Compound & Case & Method & Remark & IR intensity per cell from the dynamic dipole normal to the surface [km/mol] \\
\hline
bare Mo(110) & band of the antisymmetric C-H stretch of CH3 bonded to C (4 modes per cell) at the reacting site after the step Ru(dmbd)(CO)3 → Ru(dmbd)(CO)2* + CO* (dmbd = 2,3-dimethylbutadiene), 1.1 nm² cell & PBEsol & not checked against measurements; the product may have lower forms & 7.2 \\